{"formula": "gas-phase reaction HfHCl3 → HfCl3 + H", "xc": "PBE0-D3(BJ)", "Hf-H bond length to the leaving ligand in the reactant [angstrom]": 1.811, "total Mayer-Wiberg bond order to the leaving ligand": 0.86, "relaxed bond stiffness (inverse compliance) of the bond being cleaved [N/m]": 187, "Bader charge of the leaving ligand in the reactant [e]": -0.51, "De (frozen fragment geometries) [kJ/mol]": 332}